{"formula": "L21 Cu2MnAl", "xc": "DFT (r2SCAN)", "theoretical density [g/cm³]": 6.74, "formation energy with respect to competing phases [meV per atom]": -5, "cohesive energy per atom [eV per atom]": 3.88, "electronic DOS g(E_F) [per eV per atom]": 0.30, "measured": "density = 6.55 g/cm³ (bcc, 298 K)"}
{"formula": "triclinic Nb2Sb3O8(BO3)", "sg": "P-1, no. 2", "xc": "DFT (r2SCAN)", "theoretical density [g/cm³]": 5.26, "formation energy with respect to competing phases [meV per atom]": 60, "cohesive energy per atom [eV per atom]": 5.56}
{"formula": "triclinic Ba2SrTaO5(OH)", "sg": "P1, no. 1", "xc": "DFT (r2SCAN)", "theoretical density [g/cm³]": 6.35, "formation energy with respect to competing phases [meV per atom]": 25, "cohesive energy per atom [eV per atom]": 5.94}
{"formula": "tetragonal CaMgH", "sg": "P4/nmm, no. 129", "xc": "DFT (r2SCAN)", "theoretical density [g/cm³]": 1.73, "formation energy with respect to competing phases [meV per atom]": 63, "cohesive energy per atom [eV per atom]": 2.38, "electronic DOS g(E_F) [per eV per atom]": 0.38}
{"formula": "Cs2NaAlSb2", "sg": "Ibam", "xc": "DFT (r2SCAN)", "theoretical density [g/cm³]": 4.13, "formation energy with respect to competing phases [meV per atom]": -64, "cohesive energy per atom [eV per atom]": 2.49}
{"formula": "tetragonal lithium tetrachloroaluminate", "sg": "I-4, no. 82", "xc": "r2SCAN+rVV10", "theoretical density [g/cm³]": 1.96, "cohesive energy per atom [eV per atom]": 3.72}
{"formula": "monoclinic CoTeSeCl", "sg": "C2/m, no. 12", "xc": "r2SCAN+rVV10", "theoretical density [g/cm³]": 5.73, "formation energy with respect to competing phases [meV per atom]": 61, "cohesive energy per atom [eV per atom]": 3.36, "electronic DOS g(E_F) [per eV per atom]": 0.50}
{"formula": "γ-lead orthovanadate", "xc": "DFT (r2SCAN)", "theoretical density [g/cm³]": 7.49, "formation energy with respect to competing phases [meV per atom]": 22, "cohesive energy per atom [eV per atom]": 5.17}
{"formula": "orthorhombic LiSrGe2", "sg": "Pnma, no. 62", "xc": "r2SCAN+rVV10", "theoretical density [g/cm³]": 4.36, "cohesive energy per atom [eV per atom]": 3.54, "electronic DOS g(E_F) [per eV per atom]": 0.253}
{"formula": "orthorhombic Na2LiAuSe2", "sg": "Ibam, no. 72", "xc": "DFT (r2SCAN)", "theoretical density [g/cm³]": 4.80, "formation energy with respect to competing phases [meV per atom]": 20, "cohesive energy per atom [eV per atom]": 3.07}
{"formula": "K2PdC2", "sg": "P-3m1", "xc": "r2SCAN+rVV10", "theoretical density [g/cm³]": 2.97, "formation energy with respect to competing phases [meV per atom]": -14, "cohesive energy per atom [eV per atom]": 4.38}
{"formula": "ZrHS", "sg": "P-6m2", "xc": "DFT (r2SCAN)", "theoretical density [g/cm³]": 5.36, "formation energy with respect to competing phases [meV per atom]": 137, "cohesive energy per atom [eV per atom]": 4.83, "electronic DOS g(E_F) [per eV per atom]": 0.53}
{"formula": "tetragonal AgAlGeSe4", "sg": "I-4, no. 82", "xc": "DFT (r2SCAN)", "theoretical density [g/cm³]": 4.75, "formation energy with respect to competing phases [meV per atom]": 6, "cohesive energy per atom [eV per atom]": 3.48}
{"formula": "triclinic HgCrF8", "sg": "P-1, no. 2", "xc": "r2SCAN+rVV10", "theoretical density [g/cm³]": 5.15, "formation energy with respect to competing phases [meV per atom]": 69, "cohesive energy per atom [eV per atom]": 3.11}
{"formula": "ScAsP4", "sg": "P21/m", "xc": "DFT (r2SCAN)", "theoretical density [g/cm³]": 3.48, "cohesive energy per atom [eV per atom]": 3.91}
{"formula": "orthorhombic Nd2TiO2N2", "sg": "Cmce, no. 64", "case": "no spin", "xc": "DFT (r2SCAN)", "theoretical density [g/cm³]": 6.90}
{"formula": "rhombohedral bismuth monoxide", "sg": "R-3m, no. 166", "xc": "DFT (LDA)", "theoretical density [g/cm³]": 9.70, "electronic DOS g(E_F) [per eV per atom]": 0.18}
{"formula": "B1 lead telluride", "xc": "DFT (r2SCAN)", "theoretical density [g/cm³]": 7.96, "formation energy with respect to competing phases [meV per atom]": -297, "cohesive energy per atom [eV per atom]": 3.05, "measured": "density = 8.16 g/cm³ (300 K), cohesive energy = 465 kJ/mol (heats of formation)"}
{"formula": "orthorhombic LuCo2SiC", "sg": "Cmcm, no. 63", "xc": "r2SCAN+rVV10", "theoretical density [g/cm³]": 9.01, "formation energy with respect to competing phases [meV per atom]": -43, "cohesive energy per atom [eV per atom]": 6.01, "electronic DOS g(E_F) [per eV per atom]": 0.31}
{"formula": "rock-salt tin telluride", "xc": "DFT (r2SCAN)", "theoretical density [g/cm³]": 6.33, "formation energy with respect to competing phases [meV per atom]": -31, "cohesive energy per atom [eV per atom]": 3.03, "measured": "density = 6.445 g/cm³ (β, cubic), cohesive energy = 568 kJ/mol (heats of formation)"}
{"formula": "orthorhombic BaCdOS", "sg": "Pnma, no. 62", "xc": "DFT (r2SCAN)", "theoretical density [g/cm³]": 5.06, "cohesive energy per atom [eV per atom]": 4.09}
{"formula": "hexagonal RbHg(CO3)F", "sg": "P-6m2, no. 187", "xc": "DFT (r2SCAN)", "theoretical density [g/cm³]": 5.66, "formation energy with respect to competing phases [meV per atom]": 42, "cohesive energy per atom [eV per atom]": 4.17}
{"formula": "orthorhombic Cs2SnBi2", "sg": "Ibam, no. 72", "xc": "r2SCAN+rVV10", "theoretical density [g/cm³]": 5.47, "formation energy with respect to competing phases [meV per atom]": 6, "cohesive energy per atom [eV per atom]": 2.46}
{"formula": "TlGeCl3", "sg": "R3c", "xc": "DFT (r2SCAN)", "theoretical density [g/cm³]": 4.17, "formation energy with respect to competing phases [meV per atom]": 25, "cohesive energy per atom [eV per atom]": 3.01}